Calculated properties

Within ωB97M-V//ωB97X-D3(BJ), gaseous Sc(vinyl)Cl2 (name: dichloro(vinyl)scandium) is found to have a Sc 3d character of the excess-electron orbital in the rearranged anion of 60 %, a Sc 4s character of the excess-electron orbital in the rearranged anion of 25 %, a contribution from outside the free atoms' occupied shells to the added electron's orbital in the rearranged anion of 16 % and an RMS radius of the excess-electron orbital in the rearranged anion of 1.6 Å.
Within ωB97M-V//ωB97X-D3(BJ), gaseous ScHEt2 (name: diethylhydridoscandium) is found to have a Sc 3d character of the excess-electron orbital in the rearranged anion of 39 %, a Sc 4s character of the excess-electron orbital in the rearranged anion of 29 %, a contribution from outside the free atoms' occupied shells to the added electron's orbital in the rearranged anion of 26 % and an RMS radius of the excess-electron orbital in the rearranged anion of 2.2 Å.